| formula | symmetry | case | functional | remark | result |
|---|---|---|---|---|---|
| Pd2Se3 | R-3m | - | rVV10 | - | density of states within about 0.2 eV of the Fermi energy 0.578 states/eV per atom |
| TlGeTe₃ | P2₁/m, monoclinic | - | HSE06 | doubtful: the cell's symmetry or starting geometry may have kept it from a lower structure | density of states within about 0.2 eV of the Fermi energy 0.242 states/eV per atom |
| rhodium copper germanide (Rh₂CuGe) | Fm-3m, cubic | - | HSE06 | - | density of states within about 0.2 eV of the Fermi energy 0.278 states/eV per atom; average Fermi velocity 7.387 10⁵ m/s; Voigt–Reuss–Hill shear modulus 83.60 GPa; modulus of elasticity (Hill average) 223.3 GPa; elastic modulus C11 315.2 GPa; elastic modulus C12 182.2 GPa |
| niobium molybdenum nitride (Nb₃MoN₄) | P-6m2, hexagonal | under biaxial strain of +1.5% in the (0001) plane | r²SCAN | - | density of states within about 0.2 eV of the Fermi energy 0.292 states/eV per atom; total energy per atom referenced to zero strain 10.64 meV/atom; average in-plane normal stress (+ tensile, − compressive) 10.40 GPa |
| iron oxide (Fe₂O) | P-3m1, trigonal | - | r²SCAN | - | density of states within about 0.2 eV of the Fermi energy 0.671 states/eV per atom; average Fermi velocity 2.580 10⁵ m/s; spin polarization ratio near the Fermi energy -82.76 %; maximum spin magnetic moment on a single atom 3.287 μ_B |
| intermetallic Lu₂IrCo | P4/mmm, tetragonal | - | r²SCAN | - | density of states within about 0.2 eV of the Fermi energy 0.367 states/eV per atom; average Fermi velocity 5.926 10⁵ m/s; spin polarization ratio near the Fermi energy 2.27 %; maximum spin magnetic moment on a single atom 1.318 μ_B |
| intermetallic Y₈Pd | P-62m, hexagonal | under biaxial strain of -0.8% in the (0001) plane | PBEsol | - | density of states within about 0.2 eV of the Fermi energy 1.244 states/eV per atom; total energy per atom referenced to zero strain 0.893 meV/atom; average in-plane normal stress (+ tensile, − compressive) -0.682 GPa |
| intermetallic Sc₄ZrLi₅ | P4/mmm, tetragonal | - | HSE12s | - | density of states within about 0.2 eV of the Fermi energy 0.923 states/eV per atom |